* Pb3SnSe4 (R-3m), -3% biaxial strain in the (0001) plane, other dimensions held: CHGNet 0.3.0 (machine-learned potential) lowest optical phonon at the zone centre (negative if imaginary) 23.64 cm⁻¹
* ZrHf2O6 (Cm): r²SCAN lowest optical phonon at the zone centre (negative if imaginary) -109.8 cm⁻¹, mean electronic relative permittivity 4.356, long-wavelength refractive index (mean over directions) 2.087
* rock-salt InP, -1.5% axial strain in the [111] direction: GGA-PBEsol lowest optical phonon at the zone centre (negative if imaginary) 173.9 cm⁻¹
* NbNaOCl<sub>4</sub> (C2): HSE06+D3(BJ) lowest optical phonon at the zone centre (negative if imaginary) -39.85 cm⁻¹